We ran ωB97M-V//ωB97X-D3(BJ) on the gas-phase dissociation c-C4F6⁻ → C4F5⁻ (SMILES F[C]1C(F)=C(F)C1(F)F) + F (parent molecule: hexafluorocyclobutene) (remark: not checked against measurements) and found that its fragmentation energy at 0 K is 3.49 eV.